First-principles data

Q: What does rev-vdW-DF2 give for Ni(CH2CHCH2)Cp adsorbed on Al/Ni-terminated NiAl(110) precovered with 2.1 CH3CH(CH2)CH3 per nm² (surface cell area 0.94 nm²)?
A: The maximum Ni-C bond length within the adsorbate is 2.15 angstrom and the longest C–C bond in the adsorbed species is 1.45 angstrom.